[r²SCAN] L21 TaCo₂Al(110) surface, slab thickness = 6.2 Å: surface energy per unit area = 2.76 J m⁻²
[r²SCAN] Zr3RhN (space group Cmcm), (110) surface, 12.5 Å film: surface energy per unit area = 2.05 J m⁻²
[HSE06] BaAgInP₂(100) surface (space group C2/m, #12), slab thickness = 12.9 Å: surface energy per unit area = 0.30 J m⁻²
[optB88-vdW] HfZr2Ga2 (space group P4/mbm), (101) surface, 11.5 Å film (remark: doubtful: it includes the strain energy of another functional's geometry): surface energy per unit area = 2.00 J m⁻²